First-principles data

[r2SCAN meta-GGA] AlAsP₄Sb₄ (I-4m2): volume = 26.8 Å³/atom